DFT results

Within PBEsol on HSE06 geometries, the V_B–Si_B pair in h-BN (at the measured lattice, charge -3, spin 1/2, about C1 symmetry, nucleus: N with 3 B at 1.44 to 1.47 Å, 3.27 Å from the atom with the most spin) is found to have a ¹⁴N isotropic hyperfine coupling constant of 5.74 MHz, a ¹⁴N anisotropic hyperfine constant b (A∥ = a + 2b) of 1.18 MHz, a ¹⁴N nuclear quadrupole coupling constant of -0.14 MHz and a Voronoi spin population of the atom of 0.031 electrons.

Cr_Al in Al1 N1 (charge +2, spin 1/2, about Cs symmetry, nucleus: N with 1 Cr at 1.79 Å and 3 Al at 1.97 to 2.03 Å, 1.79 Å from the atom with the most spin) was studied in DD-PBE0 on HSE06 geometries, where its ¹⁴N isotropic hyperfine coupling constant equals -4.86 MHz, its ¹⁴N anisotropic hyperfine constant b (A∥ = a + 2b) equals 2.25 MHz, its ¹⁴N nuclear quadrupole coupling constant equals -0.86 MHz and its Voronoi spin population of the atom equals -0.034 electrons.

Within PBEsol on HSE06 geometries, Al on Ga's site next to interstitial F in wurtzite GaN (space group P63mc) (charge 0, spin 1/2, about Cs symmetry, nucleus: N with 3 Ga at 1.88 to 1.94 Å and 1 F at 2.10 Å, with the most spin) (remark: this charge is never the stable one) is found to have a ¹⁴N isotropic hyperfine coupling constant of 24.4 MHz, a ¹⁴N anisotropic hyperfine constant b (A∥ = a + 2b) of 34.7 MHz, a ¹⁴N nuclear quadrupole coupling constant of 3.18 MHz and a Voronoi spin population of the atom of 0.704 electrons.